Calculated properties

1. Li2ClF [P4/mmm, No. 123]: PBEsol (remark: doubtful: the cell and its end members may not have kept one structure) enthalpy of mixing ΔH_mix from the Fm-3m end members LiF and LiCl 174.8 meV/atom